We ran GGA-PBEsol on Ag4CdAl3 (P3m1) and found that its modulus of rigidity is 38 GPa and its E is 102 GPa.